Crystal	Symmetry	Functional	Remark	Alloy formation energy referenced to the P63/mmc phases of beryllium and hafnium [meV atom⁻¹]
Be₇Hf	P6̄m2, #187	PBE	doubtful: it includes the strain energy of another functional's geometry	284.4